First-principles data

Os2USi2 (I4/mmm) was studied in r2SCAN meta-GGA, where its shear modulus μ equals 101 GPa and its Young's modulus of elasticity equals 258 GPa.
ScCuBaS3 (Cmcm) was studied in r2SCAN meta-GGA, where its shear modulus μ equals 39 GPa and its Young's modulus of elasticity equals 98 GPa.
Within r2SCAN meta-GGA, LaKGeS4 (P21) is found to have a shear modulus μ of 13 GPa and a Young's modulus of elasticity of 32 GPa.
Within r2SCAN+U, Pa4CoY2O14 (C2/m) is found to have a shear modulus μ of 72.9 GPa and a Young's modulus of elasticity of 195 GPa.